Calculated properties

[DFT-PBEsol] Nb6WPt (I4/mmm, #139), (100) surface plane, 11.4 Å thick: surface energy = 2.53 J/m²
[vdW-DF-cx] Mg4AuSn (R-3m, #166), Ga_Mg defect (10-fold site), 1/16 substitution: density of states within about 0.4 eV of the Fermi energy = 0.369 states/eV per atom
[MACE-MPA-0 (machine-learned potential)] Ti2NbIn (P4/mmm, #123), In_Nb^{0} defect, 32-atom supercell, elemental reference states: formation energy = 0.32 eV
[DFT-PBEsol] BaMnPtO6 (P312, #149): cell volume per atom = 14.1 Å³/atom
[DFT-PBEsol] Ta5Mo3 (C2/m, #12), Nb_Ta defect (site 3 of 3), 1/15 substitution: density of states within about 0.4 eV of the Fermi energy = 0.794 states/eV per atom
[DFT-r2SCAN] Y3Zn2Ag (P-3m1, #164): ρ = 6.061 g/cm^3, average distance from each atom to its closest neighbor = 3.077 Å, lattice parameter along the a axis = 5.070 Å, unit cell dimension c = 6.219 Å, average nearest-neighbor distance around Ag (CN = 8) = 3.113 Å, average nearest-neighbor distance around Zn (CN = 8) = 3.103 Å
[DFT-r2SCAN] InGaTe3 (Cmc2_1, #36): optical absorption threshold at 10 per micron = 1.747 eV, reflectance R at λ = 589 nm = 37.92 %, refractive index at a wavelength of 589 nm = 3.948, extinction coefficient κ (λ = 589 nm) = 0.977, refractive index at a wavelength of 193 nm = 1.377
[HSEsol] SrCoZnP (P4/nmm), (101) surface, 3.5 Å film: total magnetic moment per atom = 0.31 μB/atom